{"formula": "an adatom of Cl on free-standing monolayer 1T-ZrS2", "xc": "DFT-HSE06", "remark": "such sites, shapes and spins missed their lab check", "z(Cl) − z(outer atomic plane), charge state q = 0 [Å]": 1.67, "Cl Bader charge, charge state 0 [e]": -0.38, "net spin magnetic moment (q = -1) [μ_B]": 0.0, "nearest-neighbor distance of the Cl atom (to Zr) in the -1 charge state [Å]": 2.43, "z(Cl) − z(outer atomic plane), charge state q = -1 [Å]": 1.82, "Cl Bader charge, charge state -1 [e]": -0.61}